Computed values

Task: estimate the HSE06 result for NbMoGe4 in C2/m.
Answer: calculated electronic band gap 0.00 eV